Simulation summary

Crystal; Case; Method; Remark; Result
clean (1̄11)-oriented monoclinic ZrO₂ surface; Co atom (bonded to 7 C, and to Zr of the surface) of intact adsorbed CoCp(CO)2, coverage 0.75 per nm²; r2SCAN ΔSCF on r2SCAN+rVV10 geometries; "its lab check passed, but had no case like this; its calibration, in a metal, may not carry over; less sure, as electrons probably drifted into a level that the hole pulls down; less sure for a transition metal in a compound"; core-level Co 2p3/2 binding energy (from the vacuum level of the adsorbate-free surface, calibrated to one measured line) 785.13 eV
bare Co(0001); "surface Co atom (bonded to 9 Co, and to Cl and Ti of the adsorbate; 0.1 Å above the adsorbate-free surface's top heavy atom; one of 2 alike) beside the adsorbed product of the step TiCl3* → TiCl2* + Cl* (earlier: TiCl4 dissociates at its bond to Cl), coverage 1.19 per nm²"; r2SCAN ΔSCF on r2SCAN+rVV10 geometries; "its lab check passed, but had no case like this; its calibration, in a metal, may not carry over; the product may have lower forms; about the mean of a spin-split line"; core-level Co 2p3/2 binding energy (from the Fermi level, calibrated to one measured line) 778.32 eV
clean CoSi₂(111) with the surface stacking sequence Si/Co/Si; "surface Co atom (bonded to 7 Si, and to Si of the adsorbate; 0.5 Å below the adsorbate-free surface's top heavy atom) beside intact adsorbed SiH3, coverage 0.91 per nm²"; r2SCAN ΔSCF on r2SCAN+rVV10 geometries; "its lab check passed, but had no case like this; its calibration, in a metal, may not carry over"; core-level Co 2p3/2 binding energy (from the Fermi level, calibrated to one measured line) 778.72 eV
hydroxylated monoclinic HfO2(-111), with 2.3 terminal OH and 2.3 bridging OH per nm²; "Co atom (bonded to 5 C and Co; one of 2 alike) of intact adsorbed dicobalt hexacarbonyl tert-butylacetylene, coverage 0.76 per nm²"; r2SCAN ΔSCF on r2SCAN+rVV10 geometries; "its lab check passed, but had no case like this; its calibration, in a metal, may not carry over; less sure, as electrons probably drifted into a level that the hole pulls down; less sure for a transition metal in a compound"; core-level Co 2p3/2 binding energy (from the vacuum level of the adsorbate-free surface, calibrated to one measured line) 786.60 eV